Simulation summary

| formula | space group | case | method | electron affinity [eV] | experiment |
|---|---|---|---|---|---|
| rock-salt PbSe | - | (001) surface plane, 9.3 Å film | r2SCAN | 3.57 | PbSe (Fm-3m): electron affinity 4.2 eV |
| beta-Si₃N₄ | - | (0001) surface plane, 7.3 Å film | r2SCAN | 3.64 | Si3N4 (amorphous): electron affinity 2 eV |
| HfTiN2Cl2 | P21/m | sheet, 2 layers | rSCAN | 5.23 | - |
| Cs₂PtH₆ | Fm3̄m | (110) surface plane, 12.5 Å film | HSE06@PBE | 1.17 | - |